Calculations on Ru4Al2SiB2 (P4/mmm) with time-dependent r2SCAN yield a main peak position of the TDDFT energy-loss function of 24.7 eV.

With time-dependent LDA, we obtain for BeRhB (Pmn2₁, #31) a main peak position of the TDDFT energy-loss function of 24.7 eV.

Calculations on TcRu2RhB6 (P3m1) with time-dependent LDA yield a main peak position of the TDDFT energy-loss function of 27.5 eV.

With time-dependent LDA, we obtain for BaCl4 (I41/amd) a main peak position of the TDDFT energy-loss function of 24.3 eV.

Calculations on RaLiBr₃ (Pm3̄m, #221) with time-dependent r2SCAN yield a main peak position of the TDDFT energy-loss function of 22.3 eV.

Calculations on Al₂RuRe₈Si₃ (P4/mmm, #123) with time-dependent LDA yield a main peak position of the TDDFT energy-loss function of 25.7 eV.

With time-dependent LDA, we obtain for molybdenum borocarbide (Mo₂BC) (Cmcm, #63) a main peak position of the TDDFT energy-loss function of 26.6 eV.

With time-dependent LDA, we obtain for Ir3Pt2B (R3m) a main peak position of the TDDFT energy-loss function of 32.6 eV.

Calculations on BiAc₅S₄ (I4/m, #87) with time-dependent LDA yield a main peak position of the TDDFT energy-loss function of 24.5 eV.

With time-dependent r2SCAN, we obtain for hexagonal rhodium monoboride a main peak position of the TDDFT energy-loss function of 28.7 eV.

With time-dependent LDA, we obtain for cesium aluminum hydride (CsAlH₄) (I4₁/amd, #141) a main peak position of the TDDFT energy-loss function of 17.4 eV.

Calculations on LiAlCl4 (Cmcm) with time-dependent LDA yield a main peak position of the TDDFT energy-loss function of 20.2 eV.

Calculations on Pt₅Tc₄B (R3m, #160) with time-dependent LDA yield a main peak position of the TDDFT energy-loss function of 30.8 eV.

With time-dependent r2SCAN, we obtain for Al₃Li₂O₄N (R3̄m, #166) a main peak position of the TDDFT energy-loss function of 24.9 eV.

With time-dependent LDA, we obtain for strontium hydride chloride (SrHCl) (P4/nmm, #129) a main peak position of the TDDFT energy-loss function of 28.1 eV.

Calculations on AlPS4 (P222) with time-dependent LDA yield a main peak position of the TDDFT energy-loss function of 18.7 eV.

With time-dependent LDA, we obtain for MgLi₂SiS₄ (Pnma, #62) a main peak position of the TDDFT energy-loss function of 18.0 eV.

With time-dependent LDA, we obtain for V₂CAs (P6₃/mmc, #194) a main peak position of the TDDFT energy-loss function of 22.4 eV.

Calculations on WReRuAl (F-43m) with time-dependent r2SCAN yield a main peak position of the TDDFT energy-loss function of 25.6 eV.

With time-dependent LDA, we obtain for vacancy-ordered double perovskite cesium tellurium chloride a main peak position of the TDDFT energy-loss function of 21.2 eV.

Calculations on BaLi₂SiS₄ (I4̄2m, #121) with time-dependent r2SCAN yield a main peak position of the TDDFT energy-loss function of 20.4 eV.

Calculations on Ir₅Hf₃B₂ (P4/mbm, #127) with time-dependent r2SCAN yield a main peak position of the TDDFT energy-loss function of 25.3 eV.

Calculations on Li2S2 (P42/mnm) with time-dependent LDA yield a main peak position of the TDDFT energy-loss function of 17.2 eV.

Calculations on CsCl-type BeCo with time-dependent r2SCAN yield a main peak position of the TDDFT energy-loss function of 25.5 eV.

Calculations on barium hydride (BaH₂) (P4₂/mnm, #136) with time-dependent LDA yield a main peak position of the TDDFT energy-loss function of 24.1 eV.

With time-dependent r2SCAN, we obtain for Al₃WB₈ (R3̄m, #166) a main peak position of the TDDFT energy-loss function of 23.2 eV.

Calculations on LiAlS2 (Pmc21) with time-dependent r2SCAN yield a main peak position of the TDDFT energy-loss function of 18.1 eV.

With time-dependent r2SCAN, we obtain for Tc₄H₃ (Fd3̄m, #227) a main peak position of the TDDFT energy-loss function of 29.0 eV.

Calculations on AlMo₂Si₃ (C2, #5) with time-dependent LDA yield a main peak position of the TDDFT energy-loss function of 20.9 eV.

With time-dependent LDA, we obtain for rubidium aluminate (RbAlO₂) (Fd3̄m, #227) a main peak position of the TDDFT energy-loss function of 23.1 eV.

With time-dependent LDA, we obtain for BeS₂ (Pa3̄, #205) a main peak position of the TDDFT energy-loss function of 22.1 eV.

Calculations on A15 triniobium aluminide with time-dependent LDA yield a main peak position of the TDDFT energy-loss function of 19.4 eV.